DFT results

Compound & Symmetry & Case & Method & Remark & Result \\
\hline
Zn2Sn2Bi2PAs & P1 & - & PET-MAD-S 1.6 (machine-learned potential) & - & transverse speed of sound in a polycrystal 1.992 km/s; elastic Debye temperature 215.6 K \\
Ag$_{2}$CdSiSSe$_{3}$ & Cm & - & r2SCAN meta-GGA & - & formation energy -0.47 eV/atom \\
YAl$_{3}$O$_{6}$ & R3 & +2.25% uniaxial strain along [0001], other dimensions held & HISS & - & calculated smallest direct gap 8.206 eV; energy relative to the unstrained cell 4.931 meV/atom; uniaxial stress, positive in tension 7.383 GPa \\
Cd$_{3}$STe$_{2}$ & Imm2 & -1% biaxial strain in the (001) plane & HSE06 hybrid DFT & - & calculated smallest direct gap 1.345 eV; energy relative to the unstrained cell 0.900 meV/atom; mean in-plane stress, positive in tension -0.457 GPa \\
Sc$_{2}$ZnAl & P4/mmm & - & r2SCAN meta-GGA & - & density of states within about 0.2 eV of the Fermi level 0.566 states/eV per atom; mean Fermi velocity 3.839 10⁵ m/s \\
ZnLaAg$_{2}$ & R$\bar{3}$m & - & r2SCAN meta-GGA & without LO-TO splitting & highest zone-center phonon frequency 153 cm-1 \\
SnGe3S2Se2 & R3m & at 1.5 GPa & r2SCAN meta-GGA & - & volume 22.5 Å³/atom \\
Nb$_{3}$MoS$_{8}$ & R3m & +3% biaxial strain in the (0001) plane, other dimensions held & r2SCAN+D3(BJ) & - & density of states within about 0.4 eV of the Fermi level 0.656 states/eV per atom; energy relative to the unstrained cell 26.76 meV/atom; mean in-plane stress, positive in tension 7.022 GPa \\
Hg$_{2}$SSe & I$\bar{4}$2d & - & Stillinger-Weber (force field) & - & shear modulus (Hill average) 21.31 GPa; Young's modulus (Hill average) 57.10 GPa; elastic constant C11 80.66 GPa; elastic constant C12 48.63 GPa; elastic constant C13 48.76 GPa; elastic constant C33 80.75 GPa \\
Pd$_{2}$Ag$_{2}$Al & I4/mmm & - & DFT (PBEsol) & - & lowest optical phonon at the zone centre (negative if imaginary) 86.01 cm⁻¹ \\
Bi$_{2}$O$_{2}$Te & I4/mmm & - & HSE06 hybrid DFT & - & calculated band gap 0.28 eV \\
LaCoGa$_{3}$ & I4mm & on the lattice of LaCoSi3 & MS1 & - & density of states within about 0.2 eV of the Fermi level 0.709 states/eV per atom \\